C$_{16}$H$_{12}$ClNOS in #2 / r2SCAN+rVV10 / m$_e$*: 8.10 m0
At1 Cs1 F2 in #166 / DFT-r2SCAN / m$_e$*: 0.91 m0
Rb2PtI4Cl2 in C2/m / r2SCAN+rVV10 / m$_e$*: 0.54 m0
magnesium zirconium nitride Mg$_4$ZrN$_4$ in #2 / DFT-r2SCAN / m$_e$*: 0.39 m0